Formula  Space group  Functional  Remark  ΔHf [eV/atom]
trigonal Hf9TaNb2O3  #164  HSE06  doubtful: it includes the strain energy of another functional's geometry  -1.08